gas-phase reaction Ag(NEtMe) → Ag + NEtMe | a collision-limit estimate on CCSD(T)//PBE0-D3(BJ) (remark: not checked against measurements) | upper limit of log10 k∞ (k∞ in s⁻¹) at 200 °C: 1.9 | upper limit of log10 k∞ (k∞ in s⁻¹) at 300 °C: 4.4 | upper limit of log10 k∞ (k∞ in s⁻¹) at 400 °C: 6.1